| Crystal | Space group | Case | Functional | Remark | Result |
|---|---|---|---|---|---|
| Ti7HfN4 | Imm2 | (010)-oriented surface, slab thickness = 3.5 Å | r2SCAN+SOC | doubtful: it includes the strain energy of another functional's geometry | E_surf 2.46 J m-2 |
| AlAgO2 | I-42d | (110)-oriented surface, slab thickness = 5.2 Å | DFT-PBEsol | - | E_surf 1.34 J m-2 |
| MnPbNa2Br6 | R3 | neutral Na vacancy defect (site 2 of 2), periodic cell with 30 atoms | DFT-PBEsol | - | net spin magnetization integrated over the cell 14 μB; largest local spin magnetic moment μ_spin 4.421 μB |
| MoAl3Cu2 | Imm2 | - | HISS | - | calculated band gap E_g 0.00 eV |